Simulation summary

Crystal; Case; Functional; Remark; Activation barrier from reactants adsorbed at infinite separation [eV]
reaction Ru(dmpd)* + O* → Ru(CH3C(CH2)CC(CH2)CH3)* + OH* on Ru(10-11); dmpd: 2,4-dimethylpentadienyl; RPBE//rev-vdW-DF2; -; 1.64
the reaction SiH4* + Cl* → SiH3* + HCl* on Si-terminated TiSi(210) (axes b < c < a); -; r²SCAN+rVV10//rev-vdW-DF2; "the same calculation in rev-vdW-DF2 missed its lab check; only an estimate, as no saddle converged"; 1.40